Compound & Space group & Case & Functional & Remark & Result \\
\hline
TiSiC$_{2}$ & P6$_{3}$mc & +1.5% axial strain in the [11$\bar{2}$0] direction & r²SCAN & - & lattice parameter a 3.186 Å; c lattice constant 10.64 Å; calculated density 3.515 g/cm^3; mean nearest-neighbour (NN) spacing 1.930 Å; d$_{min}$(Ti–first shell) 1.997 Å; maximum first-shell bond length around titanium 2.077 Å \\
CoAgCu3 & R3m & -3% biaxial strain in the (0001) plane & r²SCAN & doubtful: two programs disagree under PBEsol & strain energy 26.65 meV atom⁻¹ \\
ScFeSb & P6$_{3}$mc & - & WC & doubtful: it includes the strain energy of another functional's geometry & formation enthalpy -0.50 eV atom⁻¹ \\
manganese tetraboride & Pnnm & +1.5% axial strain in the [100] direction & PBEsol & - & near-Fermi-level density of states (DOS, window half-width ≈ 0.2 eV) 0.207 states/eV per atom; spin polarisation of the electronic states near the Fermi level -8.26 %; largest single-site spin moment (m$_{max}$) 0.526 μB; strain energy 2.134 meV atom⁻¹; σ (uniaxial, tension positive) 7.221 GPa \\